formula  case  theory  remark  result
CH3CHOH adsorbed on Ru(0001) with a precoverage of 2.0 CH2CHCHCH2 nm⁻²  periodic surface cell of 1.02 square nanometres  RPBE//rev-vdW-DF2  the same calculation in rev-vdW-DF2 missed its lab check on clean surfaces  formation energy taking CH4(g), H2O(g) and H2(g) as reference states 2.77 eV; adsorption energy penalty vs. the clean surface (positive = weaker binding) 0.31 eV
near-interface V_Al, Si3N4 on the polar faces of Al0.25Ga0.75N  3.2 Å into the Al0.25Ga0.75N from interface 1, the metal face, (0001), of Al0.25Ga0.75N against Si3N4, at a site bonded to 4 N, Fermi level at the VBM of Al0.25Ga0.75N, against fcc Al  HISS  one site in one model; the defect moves or rebonds away from this site; a hybrid's energy for a metal is a doubtful reference; not checked against measurements  E_form(q = -1) 11.43 eV; E_form(q = -2) 13.74 eV
interstitial O near the a-Al2O3/a-SiO2 interface  3.4 Å into the amorphous Al2O3 from interface 1, bonded to 1 O + 1 Si at charge +1, bonded to 2 Si at charge -2, Fermi level at the VBM of amorphous Al2O3, against O2 molecules  r2SCAN meta-GGA  one site in one model; the defect moves or rebonds away from this site; not checked against measurements  E_form(q = 0) 0.96 eV
CH3N(CH3)CH2CH on Co/Si-terminated CoSi2(110)  -  r2SCAN+rVV10//rev-vdW-DF2  the same calculation in rev-vdW-DF2 missed its lab check  formation energy taking CH4(g), NH3(g) and H2(g) as reference states 2.92 eV
O interstitial near the m-HfO2(001)/a-SiO2 interface  5.1 Å into the monoclinic HfO2 from interface 2, bonded to 3 Hf + 1 O at charge +2, bonded to 3 Hf at charge -2, Fermi level at the VBM of monoclinic HfO2, against O2 molecules  HSE06 hybrid DFT  one site in one model; the defect moves or rebonds away from this site; not checked against measurements  E_form(q = 0) 1.54 eV; E_form(q = -1) 3.65 eV; E_form(q = -2) 5.23 eV
interstitial N2 molecule in a-GaZnO with Ga:Zn = 1:1  at a void-edge site hosting molecular N2 at q = 0, one N coordinated to Zn at 2.42 Å, the other not metal-coordinated, E_F = E_C, N2 gas reference  HSE06 hybrid DFT  a learned potential made the glass; not checked against measurements; without dispersion; one site in one model  E_form, charge state 0 0.96 eV
SiH2CH3 adsorbed on Si-terminated IrSi(011) (axes b < a < c) precovered with 4.4 PF3 per nm²  1.57 nm² cell  r2SCAN+rVV10//rev-vdW-DF2  the same calculation in rev-vdW-DF2 missed its lab check on clean surfaces  formation energy taking CH4(g), SiH4(g) and H2(g) as reference states -0.64 eV; adsorption energy penalty vs. the clean surface (positive = weaker binding) 0.95 eV
Al(CH3CH(CH2)CH3)(hfac) adsorbed on Al/Cu-terminated η2-CuAl(001) (axes b < c < a)  hfac: hexafluoroacetylacetonate  r2SCAN+rVV10//rev-vdW-DF2  the same calculation in rev-vdW-DF2 missed its lab check  formation energy relative to Al(s), CH4(g), H2O(g), HF(g) and H2(g) 8.33 eV
CF3C(O)2CC(CF3)O on Ir(100)  -  r2SCAN+rVV10//rev-vdW-DF2  the same calculation in rev-vdW-DF2 missed its lab check  E_f (vs. H2O(g), CH4(g), HF(g), H2(g)) 9.42 eV
interstitial O near the interface of Al2O3 on Al0.25Ga0.75N(0001)  3.8 Å into the amorphous Al2O3 from interface 1, the Ga face, (0001), of Al0.25Ga0.75N against Al2O3, bonded to 2 Al + 1 O at charge 0, bonded to 3 Al at charge -2, Fermi level at the VBM of Al0.25Ga0.75N, against O2 molecules  HSE06 hybrid DFT  one site in one model; not checked against measurements  E_form(q = 0) 0.51 eV; E_form(q = -1) 2.24 eV; E_form(q = -2) 3.64 eV
HCOO adsorbed on Mo(110) precovered with 1.1 PhMe per nm²  periodic surface cell of 1.75 square nanometres  r2SCAN+rVV10//rev-vdW-DF2  the same calculation in rev-vdW-DF2 missed its lab check on clean surfaces  formation energy taking H2O(g), CH4(g) and H2(g) as reference states -0.17 eV
interstitial O near the interface of amorphous Al2O3 on bixbyite In2O3(001)  2.7 Å into the amorphous Al2O3 from interface 2, bonded to 1 Al + 1 In + 1 O at charge +2, bonded to 2 Al + 2 In at charge -2, Fermi level at the VBM of bixbyite In2O3, against O2 molecules  HISS  one site in one model; not converged with the cell's size; its depth differs with its charge; not checked against measurements  E_form(q = +2) -2.75 eV
adsorbed cyclo[C(CHCH)CHCHCHCH] on Ni–Si-terminated NiSi(010) (lattice setting b < a < c)  -  RPBE//rev-vdW-DF2  the same calculation in rev-vdW-DF2 missed its lab check  formation energy relative to CH4(g) and H2(g) 9.02 eV
amorphous gallium zinc oxide (Ga:Zn = 1:2 in atomic ratio) with interstitial oxygen  at a site where it rests at charge 0 as a peroxide ion, with O bonded to Zn at 1.97 Å, Ga at 2.21 Å, Zn at 2.24 Å, and O bonded to Zn at 1.93 Å, Zn at 2.00 Å, Fermi level at the conduction band minimum, against ½O2  HISS  a learned potential made the glass; not checked against measurements, and a related check on crystals missed; one site in one model; includes a lasting rearrangement of the glass  E_form, charge state -2 -2.78 eV
CH3CCHC(CH3)O on Al/Ru-terminated RuAl(110)  -  optB88-vdW//rev-vdW-DF2  the same calculation in rev-vdW-DF2 missed its lab check  formation energy taking CH4(g), H2O(g) and H2(g) as reference states 3.60 eV
Mg on Hf's site near the interface of amorphous HfO2 on amorphous InGaZn4O7  0.7 Å into the amorphous HfO2 from interface 1, at a site bonded to 5 O, Fermi level at the VBM of amorphous InGaZn4O7, against hcp Mg and hcp Hf  HISS  one site in one model; not converged with the cell's size; a hybrid's energy for a metal is a doubtful reference; not checked against measurements  E_form(q = +2) 2.00 eV; E_form(q = -2) 10.45 eV